Computed values

Calculations on P on C's site next to interstitial C in 4H-SiC (P63mc) (4H polytype, charge -1, C1 symmetry) with RPBE at r2SCAN's lattice yield a carbon–carbon bond distance in the defect centre of 1.463 Å.